Within ωB97X-D3(BJ), gaseous Te(OH)(OiPr)⁻ (doublet, anion of: hydroxo(isopropoxo)tellurium) is found to have a ZPE of 2.977 eV. Within ωB97X-D3(BJ), gaseous AlOCl2⁺ (singlet, rearranged, cation of: dichlorooxoaluminium) is found to have a ZPE of 0.170 eV. Within ωB97X-D3(BJ), gaseous TaCl2(OH)⁻ (doublet, anion of: dichloro(hydroxo)tantalum) is found to have a ZPE of 0.366 eV, a min. harmonic vib. freq. of 70 cm-1 and a highest harmonic frequency of 3479 cm-1. Within ωB97X-D3(BJ), gaseous CrO2Cl2⁻ (doublet, anion of: dichlorodioxochromium) is found to have a ZPE of 0.252 eV, a min. harmonic vib. freq. of 126 cm-1 and a highest harmonic frequency of 1074 cm-1.